GGA-PBE gives titanium zirconium oxide (TiZrO4) (Pc, monoclinic) a mean bond length between the Ti site and its 7 nearest neighbours of 2.151 Å.